According to RPBE//rev-vdW-DF2, the reaction HCOOH* → HCO* + OH* on Ru(0001) has a transition-state energy relative to the adsorbed reactant of 0.57 eV and a TS energy vs. gas-phase reactant of 0.38 eV.